Simulation summary

Compound	Space group	Case	Method	Electronic density of states near the Fermi level (within about 0.4 eV) [states/eV per atom]
TaVSi	Pnma	Ga dopant on a Si site, substituted fraction x = 1/8	r²SCAN	0.384